Calculated properties

## HfZr2Ti2N5 in C2/m, Ta substituting for Zr, 25% Ta
LDA results
density of states within about 0.4 eV of the Fermi level: 0.385 states/eV per atom

## TiMo3N4 in P-6m2, S substituting for N (next to 3 Mo and 3 Ti), 25% S
GGA-PBE results
density of states within about 0.4 eV of the Fermi level: 0.445 states/eV per atom

## Ni9Al2Ge in P-3m1, No. 164
r²SCAN results
remark: doubtful
density of states within about 0.4 eV of the Fermi level: 0.621 states/eV per atom
spin polarisation near the Fermi level: -44.65 %

## delta-HfN, point defect Sn(Hf), 25% Sn-doped
r2SCAN+SOC results
remark: doubtful
density of states within about 0.4 eV of the Fermi level: 0.335 states/eV per atom

## Mg4AlIn3 in R-3m, No. 166
LDA results
density of states within about 0.4 eV of the Fermi level: 0.383 states/eV per atom
energy of mixing from MgAl and MgIn in the R-3m structure: 15.18 meV/atom

## CdSn5O6 in Pmm2, No. 25, point defect N(O) (site 1 of 4), site fraction 1/12
r2SCAN+rVV10 results
density of states within about 0.4 eV of the Fermi level: 0.096 states/eV per atom

## ThIr3B2 in P6/mmm
r²SCAN results
density of states within about 0.4 eV of the Fermi level: 0.369 states/eV per atom

## Ta4C3 in R3m, Cl substituting for C (site 1 of 3), 1 in 12
GGA-PBE results
density of states within about 0.4 eV of the Fermi level: 0.387 states/eV per atom

## SnGe in Imm2, No. 44, point defect As(Ge) (site 2 of 5), 20% As-doped
GGA-PBEsol results
density of states within about 0.4 eV of the Fermi level: 0.290 states/eV per atom

## Ti4Ta2NbMoC8 in Pm
LDA results
density of states within about 0.4 eV of the Fermi level: 0.333 states/eV per atom

## rock-salt TiN in Fm-3m, No. 225
WC results
density of states within about 0.4 eV of the Fermi level: 0.404 states/eV per atom

## BaMg14Ga in Amm2, No. 38, point defect Sn(Mg) (site 2 of 7), 7.14% Sn-doped
r²SCAN results
density of states within about 0.4 eV of the Fermi level: 0.437 states/eV per atom

## Hf3ZrC4 in Pmmm, No. 47, vanadium-for-Zr substitution, site fraction 1/4
r2SCAN+SOC results
density of states within about 0.4 eV of the Fermi level: 0.168 states/eV per atom

## Si2GeSn in P3m1, No. 156
LDA results
density of states within about 0.4 eV of the Fermi level: 0.143 states/eV per atom

## Au4Al5Zn3 in P-42m, No. 111
r²SCAN results
density of states within about 0.4 eV of the Fermi level: 0.332 states/eV per atom

## KNi2In9 in P6/mmm, No. 191, point defect v(Ni) (q = 0), periodic cell with 24 atoms
GGA-PBEsol results
density of states within about 0.4 eV of the Fermi level: 0.380 states/eV per atom

## Ni2In3 in P-3m1, No. 164, point defect In(Ni) (q = 0), periodic cell with 30 atoms
GGA-PBEsol results
density of states within about 0.4 eV of the Fermi level: 0.272 states/eV per atom

## D03 Fe3Co in Fm-3m
GGA-PBE results
density of states within about 0.4 eV of the Fermi level: 0.650 states/eV per atom
spin polarisation near the Fermi level: -8.73 %
shear modulus (Hill average): 94.63 GPa
Young's modulus (Hill average): 243.4 GPa
largest spin moment on one atom: 2.608 μB
energy of mixing from Fe and Co in the Im-3m structure: -64.70 meV/atom

## Li4MgHg2Ge in R3m, No. 160, point defect v(Li) (q = 0) (next to 3 Ge, 4 Hg, 4 Li and 3 Mg), periodic cell with 32 atoms
vdW-DF results
density of states within about 0.4 eV of the Fermi level: 0.255 states/eV per atom

## ZrTaC2 in P4/mmm, No. 123, point defect O(i) (q = 0), periodic cell with 32 atoms
WC results
density of states within about 0.4 eV of the Fermi level: 0.255 states/eV per atom

## Pd2AuAgCu2Sn2 in Pm, No. 6
WC results
density of states within about 0.4 eV of the Fermi level: 0.352 states/eV per atom
energy of mixing from Pd3AgCu2Sn2 and Au3AgCu2Sn2 in the Pm structure: 5.794 meV/atom

## ZrTiN2 in P4/mmm, neutral Zr-on-Ti antisite, under +1.5% of biaxial strain in the (001) plane, 32-atom cell
r²SCAN results
density of states within about 0.4 eV of the Fermi level: 0.386 states/eV per atom

## alpha-ThSi2-type LaSi2
GGA-PBE results
density of states within about 0.4 eV of the Fermi level: 0.494 states/eV per atom

## NbW2MoSe8 in Pmm2, No. 25, point defect P(Se) (site 1 of 4), site fraction 1/16
r2SCAN+D3(BJ) results
remark: doubtful
density of states within about 0.4 eV of the Fermi level: 0.354 states/eV per atom